DFT results

We ran RPA@r2SCAN on cubic ScVF6 in Fm-3m, #225 (remark: doubtful: the cell and its end members may not have kept one structure) and found that its ΔH_mix relative to VF3 (Pm-3m) and ScF3 (Pm-3m) is -41.53 meV/atom.